compound  functional  density of states within about 0.2 eV of the Fermi level [states/eV per atom]  spin polarisation near the Fermi level [%]  largest spin moment on one atom [μB]
hexagonal terbium sesquioxide  OFR2  2.048  -100  5.735